Computed values

compound; space group; method; remark; energy of mixing from Ga2SbSe and Ga2SbS in the R-3m structure [meV/atom]
Ga6Sb3Se2S; C2/m, No. 12; DFT (PBEsol); doubtful: the cell and its end members may not have kept one structure; 1.202